wurtzite GaAs, biaxially strained by -1.2% in the (0001) plane | DFT-PBE | strain perpendicular to the (0001) plane: 0.419 %
rhombohedral BiMn2SbO6 in R3, biaxially strained by +1.5% in the (0001) plane | DFT-PBEsol | strain perpendicular to the (0001) plane: -1.174 %